First-principles data

rhombohedral BaMoF6(11-20) (space group R-3, no. 148), film thickness 15.9 Å by DFT (r2SCAN) -> mean distance to the nearest neighbour 2.025 Å, distance between the film's outermost nuclei 15.47 Å, shortest distance between two atoms 1.862 Å
PdIn (space group C2/m), (100) surface, 6.6 Å film by DFT (r2SCAN) -> mean distance to the nearest neighbour 2.709 Å, distance between the film's outermost nuclei 6.184 Å, shortest distance between two atoms 2.656 Å
tetragonal Zr4Ru(110) (space group I4/m, no. 87), film thickness 11.0 Å by DFT (r2SCAN) -> mean distance to the nearest neighbour 2.774 Å, distance between the film's outermost nuclei 9.326 Å, shortest distance between two atoms 2.633 Å
orthorhombic Ag3CuIn(100) (space group Pnma, no. 62), film thickness 10.5 Å by DFT (r2SCAN) -> mean distance to the nearest neighbour 2.687 Å, distance between the film's outermost nuclei 8.985 Å, shortest distance between two atoms 2.419 Å
tetragonal ordered TaW0.5Mo0.5(110) (space group P4mm, no. 99), film thickness 9.0 Å by DFT (r2SCAN) -> mean distance to the nearest neighbour 2.697 Å, distance between the film's outermost nuclei 6.783 Å, shortest distance between two atoms 2.639 Å
rhombohedral Pd2Te3(11-20) (space group R-3, no. 148), film thickness 10.6 Å by DFT (r2SCAN) -> mean distance to the nearest neighbour 2.671 Å, distance between the film's outermost nuclei 9.387 Å, shortest distance between two atoms 2.631 Å
tetragonal Hf8Sn(101) (space group I4/mmm, no. 139), film thickness 7.8 Å by DFT (r2SCAN) -> mean distance to the nearest neighbour 2.968 Å, distance between the film's outermost nuclei 6.184 Å, shortest distance between two atoms 2.939 Å
tetragonal Fe4Co3(100) (space group I4/mmm, no. 139), film thickness 5.6 Å by DFT (r2SCAN) -> mean distance to the nearest neighbour 2.370 Å, distance between the film's outermost nuclei 4.120 Å, shortest distance between two atoms 2.355 Å